At the r2SCAN meta-GGA level, Ag3AuIn4Sn4 in P-43m shows an energy of mixing from AgInSn and AuInSn in the F-43m structure of 2.095 meV/atom.
At the r2SCAN meta-GGA level, AgAu3In4Sn4 in #215 shows an energy of mixing from AgInSn and AuInSn in the F-43m structure of 1.722 meV/atom.